| Compound | Space group | System | Method | Remark | ²⁹Si isotropic hyperfine coupling constant [MHz] | A_dip(²⁹Si) (A∥ = A_iso + 2A_dip) [MHz] |
|---|---|---|---|---|---|---|
| Si | - | lithium at an interstitial site neighboring substitutional gold, charge +1, spin 3/2, about C3v symmetry, nucleus: Si with 3 Si at 2.35 to 2.38 Å, 1 Au at 2.47 Å and 1 Li at 2.77 Å, 2.47 Å from the atom with the most spin, mean of 3 alike | PBEsol on HSE06 geometries | the ground state is unsure; the isotropic part lacks core polarization | -22.9 | -7.71 |
| 4H-SiC | P63mc | B on Si's site next to Be on Si's site, 4H polytype, charge 0, spin 1/2, on the hexagonal site of Si and the hexagonal site of Si, about C1 symmetry, nucleus: Si with 4 C at 1.86 to 1.90 Å, 1.86 Å from the atom with the most spin | r²SCAN on HSE06 geometries | the cell is far too small for this state; the isotropic part lacks core polarization | 7.86 | -0.14 |